Simulation summary

cubic AgCl₆Fr₂Sb [#225], neutral Cl vacancy, vs. pure elements, 30 atoms/cell
functional: GGA-PBEsol
formation energy: 2.76 eV

tetragonal AlAsNi₅ [#123], neutral Ni vacancy (10-fold site), vs. pure elements, 28 atoms/cell
functional: PET-OMat-S (machine-learned potential)
formation energy: 1.09 eV

tetragonal FeMnO₆Sr₂ [#123], neutral Mn vacancy, vs. pure elements, 40 atoms/cell
functional: GGA-PBEsol
formation energy: 6.48 eV

tetragonal FePPdPt₄ [#123], neutral Pt antisite on the Pd site, vs. pure elements, 28 atoms/cell
functional: PET-OMat-S (machine-learned potential)
remark: not the ground state
formation energy: -0.01 eV

tetragonal Ag₂CuInS₄ [#82], neutral Li interstitial defect, vs. pure elements, 32 atoms/cell
functional: r²SCAN
formation energy: -2.19 eV

trigonal Hf₃S₅Te₃Zr [#156], neutral S interstitial, vs. pure elements, 48 atoms/cell
functional: r2SCAN+D3(BJ)-ATM
remark: doubtful: it includes the strain energy of another functional's geometry
formation energy: 1.20 eV

monoclinic Ge₂PdPt₅Si [#8], neutral Pt vacancy (site 2 of 3), vs. pure elements, 27 atoms/cell
functional: GGA-PBEsol
formation energy: 0.92 eV

trigonal BaIO₆Tl [#149], neutral Cu interstitial defect, vs. pure elements, 27 atoms/cell
functional: SevenNet-0 (machine-learned potential)
remark: doubtful: a label or description may not fit the structure that was computed
formation energy: 0.84 eV

TaMo7N8 [Cm], neutral Mo vacancy (site 1 of 5), 32-atom cell, from the pure elements
functional: MACE-MPA-0 (machine-learned potential)
remark: doubtful
formation energy: 0.89 eV

Ir3Cu [P4/mmm], neutral Ir-on-Cu antisite, 32-atom cell, Cu-rich
functional: r²SCAN
formation energy: 0.25 eV

orthorhombic Hf₄N₂Si [#63], neutral Hf interstitial, vs. pure elements, 42 atoms/cell
functional: PET-MAD-S 1.6 (machine-learned potential)
formation energy: 8.37 eV

tetragonal AlGaMg₆ [#123], neutral Ga antisite on the Al site, vs. pure elements, 64 atoms/cell
functional: PET-OMat-S (machine-learned potential)
formation energy: -0.34 eV

cubic Ag₇Sn [#225], neutral Ag vacancy (next to 10 Ag and 2 Sn), 32-atom supercell, Ag-rich conditions
functional: GGA-PBEsol
formation energy: 0.82 eV

hexagonal C₂MgSSc₄ [#187], neutral Sc vacancy (6-fold site), vs. pure elements, 32 atoms/cell
functional: OFR2
remark: doubtful: it includes the strain energy of another functional's geometry
formation energy: 5.16 eV

tetragonal Fe₃PdTi₄ [#123], neutral Fe vacancy (site 3 of 3), vs. pure elements, 32 atoms/cell
functional: TM
remark: doubtful: it includes the strain energy of another functional's geometry
formation energy: 1.71 eV

tetragonal LaPd₉Y₂ [#123], neutral Pd vacancy (site 1 of 4), vs. pure elements, 24 atoms/cell
functional: PET-OMAD-S (machine-learned potential)
formation energy: 0.70 eV